DFT results

Within r2SCAN meta-GGA, NiAl (CsCl prototype), Σ5 (210)[001] symmetric tilt GB, Si on Al site (Al-site substitution at the site of greatest compression, GB area per solute 0.73 nm²) (remark: not checked against measurements) is found to have a segregation energy from a substitutional site in bulk NiAl (negative if bound) of -0.20 eV.